DFT results

acetonitrile [P2$_1$/c, no. 14], pressurized to 6 GPa
functional: HSE06+D3(BJ)
electron effective mass: 1.27 m0

C$_{16}$H$_4$Cl$_4$N$_4$ [P$\bar{1}$, no. 2]
functional: rVV10
remark: doubtful
electron effective mass: 4.06 m0

C30H20OS [P-1]
functional: DFT (LDA)
electron effective mass: 2.35 m0

ordered Mg$_{0.25}$Cd$_{0.75}$S$_{0.5}$Se$_{0.5}$ [Fmm2, no. 42]
functional: DFT-PBEsol
electron effective mass: 0.13 m0

TlVF$_8$ [Amm2, no. 38], under uniaxial strain of +2% in the [001] direction, other dimensions fixed
functional: BEEF-vdW
electron effective mass: 0.57 m0

Li$_2$TlGaSe$_4$ [I$\bar{4}$2m, no. 121], shear strain of +1.5% between the [001] and [110] directions
functional: DFT-HSE06
electron effective mass: 0.17 m0

CdI2-type nickel dioxide, uniaxial strain ∥ [1$\bar{1}$00]: -1.6%
functional: HSE06+D3
remark: doubtful
electron effective mass: 0.85 m0

cadmium silicon phosphide chalcopyrite, uniaxial strain ∥ [110]: -2.4%
functional: DFT (LDA)
electron effective mass: 0.33 m0

LuAgMo$_2$O$_8$ [P$\bar{3}$m1, no. 164], pressurized to 5 GPa
functional: DFT-HSE06
remark: doubtful
electron effective mass: 1.93 m0

BeHgZn2Se4 [R3m], +1% uniaxial strain along [0001]
functional: DFT-r2SCAN
electron effective mass: 0.11 m0

Ba$_3$ZrTi$_2$O$_9$ [Amm2, no. 38], pressurized to 6 GPa
functional: r²SCAN+rVV10
electron effective mass: 0.66 m0

fergusonite YNbO4 [C2/c]
functional: DFT-PBEsol
remark: doubtful
electron effective mass: 1.33 m0